a-HfO2/a-Al2O3 stack, O atom (bonded to 3 Hf at 2.05 to 2.14 Å; 5.1 Å from the defect's centre; 5.8 Å into the amorphous HfO2 from the other interface) at an O vacancy (charge 0; 5.1 Å into the amorphous HfO2 from the interface) in a stack
functional: HSE06
remark: one small model of the interface
ground-state O partial charge from intrinsic atomic orbitals: -0.79 e

SrTiO3 in the amorphous state, reaction Sr-O + H2 → Sr-H + H-O of one molecule with one Sr-O bond, one representative site: d(Sr–O) = 2.36 Å, attacked Sr neighbors 8 O, leaving O neighbors 1 Ti + 3 Sr, ∠Sr–O–X = 102°, 110°, 118° from this bond
functional: PBE0-D3(BJ) on r2SCAN+rVV10 geometries
remark: a learned potential made the glass; reducing the cations instead may be far more favourable; the attacked bond doesn't fully break
theoretical zone-center band gap of the transition-state supercell: 4.07 eV
theoretical zone-center band gap of the reacted supercell: 4.25 eV

ZrSiO4 in the amorphous state, one N2 molecule, static, min.-energy site, 1 cell, d(center–nearest atom) = 2.47 Å in pristine glass, min. contact d(N···O) = 2.62 Å
functional: r2SCAN+rVV10
remark: a learned potential made the glass
net Bader charge on the molecule: -0.03 e
molecular bond distance d_mol: 1.112 angstrom
largest atomic displacement u_max (glass atoms only): 0.22 angstrom
E_strain (glass): 0.13 eV

hydrogenated amorphous carbon (a-C:H) with 36% H (modelled as C96H54), reaction C=C + NH3 → C(NH2)-CH of one molecule with one C=C bond, at the bond with the lowest transition state found
functional: r2SCAN on r2SCAN+rVV10 geometries
remark: barely checked against measurements; the glass is a bond-switching model; probably about 0.2 eV too low, to judge by coupled cluster on molecules
transition-state energy above the molecule's lowest state beside the bond: 2.11 eV

fluorite calcium fluoride, O-O pair (O_F–O_F), lowest-energy configuration for each charge state
functional: DD-r2SCAN
remark: the supercell may bias an open shell's anisotropy; not checked against measurements
lowest (most negative or least positive) strain derivative of the formation energy among defect orientations, (001) biaxial tension, charge state +1, Fermi level at the valence band maximum: -116 meV/%
maximum dE_f/dε over defect orientations for biaxial tensile strain in the (001) plane, q = +1, E_F at the VBM: -35 meV/%
strain derivative of the defect formation energy for uniaxial stress along [110] (tensile strain positive), charge state +1, E_F at the VBM, minimum over defect orientations: -60 meV/%
upper limit over orientations of the formation energy vs. tensile strain slope, uniaxial stress along [110], charge +1, Fermi energy at the valence band edge: -4 meV/%

uncovered (100) face of copper, band of the symmetric C-H stretch of CH3 bonded to N (2 modes per cell) at the reacting site after the step SiMe3(NMe2) → SiMe3* + NMe2*, simulation cell of 1.0 nm²
functional: PBEsol
remark: such values missed their lab check in r2SCAN+rVV10; the product may have lower forms
intensity-weighted mean harmonic frequency: 2788 cm-1

wurtzite GaN (space group P63mc), Ca on Ga's site next to interstitial Ga, charge 0, atom: Ga with 3 N at 1.90 to 2.17 Å and 5 Ga at 2.21 to 2.68 Å, part of the defect
functional: r2SCAN
ground-state Bader charge of Ga: 0.83 e
Bader charge difference Δq of Ga (defective minus pristine crystal): -0.78 e

bare β-Si3N4(0001), N atom (bonded to 2 C and Si) of intact adsorbed SiH(NMe2)3, coverage 0.67 per nm²
functional: r2SCAN ΔSCF on r2SCAN+rVV10 geometries
remark: not checked against measurements; the surface is metastable, as it has a lower form; at best metastable, as a reacted form is lower
chemical shift ΔE_b of the N 1s core level relative to N with 2 C and one Si as bonded neighbours in an isolated HSi(NMe2)3 molecule: 1.04 eV
N 1s BE shift (initial-state only, vs. N bound to 2 C and Si in (Me2N)3SiH gas): 2.01 eV
final-state (screening) part of the N 1s shift relative to N bonded to 2 C and Si in gaseous SiH(NMe2)3: -0.97 eV

acid hydrolysis of the Si–N bond in the silicon nitride cluster model SiF3-N(SiH3)2 by H3O⁺ in aqueous solution, 1 further explicit water, etchant at 1 M, a competing associative pathway, the lowest found being a different one
functional: PBE0-D3(BJ)/SMD//B3LYP-D4
remark: this method missed its lab check; with so few waters the barrier may be far off; ωB97M-V's Si-N barriers are far below those from measured etch rates
ΔG‡ at 25 °C (maximum rise in G from the reactants or any prior minimum): 89.9 kJ/mol

BaTiO3-based perovskite alloy with 3 La on the Ba sublattice and 3 Al on the Ti sublattice per 8 formula units, stress-free SQS, one configuration, sp. gr. Cm, pseudocubic c ≥ b ≥ a
functional: LDA
remark: the same calculation in r2SCAN+rVV10 missed its lab check; the cell is polar, so this may be a frozen ferroelectric's response
wavenumber of the soft transverse optical phonon polarised along a: 158 cm-1
soft phonon frequency for polarization along b: 65 cm-1
soft-mode frequency (E ∥ c): 65 cm-1
relative weight of the soft mode in the phonon part of the permittivity (E ∥ a): 0.42
fractional soft-mode contribution to ε_ion along b: 0.14
ratio of the soft-mode dielectric strength to the ionic permittivity along c: 0.14

amorphous phase of InGaZnO4 (270 K/ps quench), Zn atom (bonded to 4 O; 2.34 Å from the defect) at interstitial H (charge -1; as a hydroxyl; nearest metals Zn at 2.3 Å, Zn at 2.4 Å, In at 3.0 Å, Ga at 3.0 Å and In at 3.0 Å)
functional: HSE06 on r2SCAN geometries
remark: such values missed their lab check; a learned potential made the glass; metals trap two of the electrons, and in HSE06 such forms are almost never as stable as charge +1
⁶⁷Zn quadrupole coupling constant (C_Q): 22.0 MHz

Ni atom dissolved interstitially in amorphous LaAlO3, in charge state +2, mean value across supercells
functional: PBEsol on r2SCAN geometries
remark: not checked against measurements; a learned potential made the glass; a lower path may be missing
diffusion barrier for 10 Å of travel starting at the global-minimum site: 2.40 eV

cubic platinum (Pt) (space group Fm-3m), freestanding 0.68 nm (111) film, slab of 3 atomic layers, ordered N adlayer (7.5 atoms/nm²) on the top surface, 300 K, transport along [1-21]
functional: PBEsol
remark: not checked against measurements; the adsorbed layer is unstable against desorbing as molecules
ballistic conductance per width G/W at -0.2 eV relative to the Fermi level: 10.5 G₀/nm
ballistic conductance per width G/W at -0.1 eV relative to the Fermi level: 10.5 G₀/nm
ballistic conductance per width G/W at +0.1 eV relative to the Fermi level: 8.44 G₀/nm
ballistic conductance per width G/W at +0.2 eV relative to the Fermi level: 7.99 G₀/nm

Si–N bond rupture upon H3PO4 attack on the silicon nitride model compound Si(OH)3-NHSi(NH2)3 in aqueous media, 3 added explicit waters, c(etchant) = 1 mol/L, along the associative path
functional: ωB97M-V/SMD//B3LYP-D4
remark: this method missed its lab check
Gibbs energy change ΔG for forming the prereaction complex from the separated reactants at 25 °C: -17.7 kJ/mol
Gibbs free energy of the first transition state (Si-O bond formation) relative to the separated reactants at 25 °C: 33.5 kJ/mol
G_rel of the intermediate (adduct, 25 °C, separated reactants as reference): -6.5 kJ/mol
ΔG_PC relative to isolated reactants (T = 25 °C): -53.0 kJ/mol

a Ga vacancy with added 2 H near the interface of Al2O3 on GaN(0001), 0.8 Å into the GaN from interface 1, the Ga face, (0001), of GaN against Al2O3
functional: HISS
remark: one site in one model; a metastable level in HSE06; includes a wider rearrangement of the stack; a broken-symmetry spin state; the same calculation in HSE06 missed its lab check
+2/+1 CTL relative to the GaN VBM: 1.75 eV

elementary step RuF5* + AlH2* → RuF4* + AlH2F* on Al/Ru-terminated RuAl(110)
functional: optB88-vdW//rev-vdW-DF2
remark: the same calculation in rev-vdW-DF2 missed its lab check; the saddle has no imaginary mode on a rigid slab; a lower minimum lies just before the saddle; the top lies below the separated reactants or products
activation energy relative to the separately adsorbed reactants: -0.15 eV

Si(100)-(2×1), with one H on each dimer atom, etch step (*Si)2(*SiH)SiH + F2(g) → (*Si)(*SiH)SiHF + *SiF (F2 breaking the Si-Si back bond; doped with P; P in place of a subsurface Si, two bonds from the site), 1.18 nm² cell
functional: rev-vdW-DF2//r2SCAN+rVV10
remark: not checked against measurements; a state is metallic, and so sensitive to the k-mesh; for very heavy doping, and the dopant's effect is uncertain by about 0.1 eV
relative energy of the product (separated reactants = 0): -6.49 eV

α-quartz silicon dioxide, N-Li pair (N_O–Li_i), charge +1, spin 1/2, about C1 symmetry, nucleus: O with 2 Si at 1.60 to 1.62 Å, 2.67 Å from the atom with the most spin
functional: r2SCAN on HSE06 geometries
remark: in a test radical the isotropic part was over 25% off the all-electron value
isotropic hyperfine interaction with the oxygen-17 nucleus: -3.76 MHz
anisotropic ¹⁷O hyperfine coupling constant b (A∥ = a + 2b): -6.34 MHz

clean CoSi2(111) with the surface stacking sequence Si/Co/Si, surface Co atom (bonded to 7 Si, and to Si of the adsorbate; 0.5 Å below the adsorbate-free surface's top heavy atom) beside intact adsorbed SiH3, surface concentration Γ = 0.91 nm⁻²
functional: PBEsol ΔSCF on r2SCAN+rVV10 geometries
remark: its lab check passed, but had no case like this
Co 2p3/2 chemical shift referenced to the substrate's own Co 2p3/2 line: 0.14 eV

monoclinic gallia, Ti-for-Ga substitution (Ti_Ga), Ga site type: 6 × O at mean 2.00 Å, spin polarization 0 μB at q = +1 and 1 μB at q = 0
functional: HSE06
remark: such barriers missed their lab check, and real ones can be far lower
classical electron capture barrier at charge +1 from the configuration coordinate diagram: 0.04 eV
Marcus activation energy for electron capture by the defect in charge state +1: 0.03 eV

amorphous In-Ga-Zn oxide (In:Ga:Zn = 1:1:2), Ga atom (bonded to 4 O; 2.80 Å from the defect) at interstitial H (charge +1; as a hydroxyl; nearest metals Zn at 2.4 Å, Zn at 2.6 Å, Ga at 2.6 Å, In at 2.8 Å and Ga at 2.8 Å)
functional: r2SCAN
remark: not checked against measurements; a learned potential made the glass; without the cell's charged background, about 0.2 eV higher per unit of positive charge; with the core hole its sign may differ
initial-state Ga 1s binding energy relative to the average for gallium in the defect-free film: 0.24 eV
change in the atom's initial-state Ga 1s binding energy on introducing the defect: 0.20 eV

reaction TaHCp2(NH)* + H* → TaCp2(NH)* + H2* on N-terminated ε-TaN(10-11)
functional: optB88-vdW//rev-vdW-DF2
remark: the same calculation in rev-vdW-DF2 missed its lab check; the barrier may be far too high, as the path may not begin at the reactant's lowest pose; the path's real top is probably higher; probably too high; only an estimate, as no saddle converged; a reactant or product has no intact minimum
activation energy relative to the separately adsorbed reactants: 1.85 eV

gallium(III) arsenide (GaAs), Te-vacancy pair (Te_As–V_Ga), spin-polarized, total moment 1 μB at charge state -1 and 0 μB at charge state -2
functional: HISS
remark: such values missed their lab check
PL band width W(0 K) for electron capture by the -1 state: 0.18 eV

amorphous gallium zinc oxide with an atomic Ga:Zn ratio of 5:1, O atom (bonded to 3 Ga; 3.51 Å from the defect) at interstitial H (charge -1; as a hydroxyl; nearest metals Ga at 2.5 Å, Zn at 2.5 Å, Ga at 2.6 Å, Ga at 2.7 Å and Ga at 2.9 Å)
functional: LAK on r2SCAN geometries
remark: such values missed their lab check; a learned potential made the glass; metals trap two of the electrons
¹⁷O C_Q: 4.77 MHz